With PBEsol on r2SCAN+rVV10 geometries, we obtain for perovskite CaTiO3 with 2 Bi for Ca and 1 Ca vacancy in 8 formula units (lowest arrangement found, stress-free, space group Pm, pseudocubic axes a ≤ b ≤ c) (remark: not checked against measurements) an average bismuth Born charge along a of 4.52 e, a site-averaged b-axis Born effective charge of bismuth of 4.43 e, a mean Bi Born charge Z* parallel to the c axis of 5.38 e, an average calcium Born charge along a of 2.53 e, a site-averaged b-axis Born effective charge of calcium of 2.55 e and a mean Ca Born charge Z* parallel to the c axis of 2.52 e.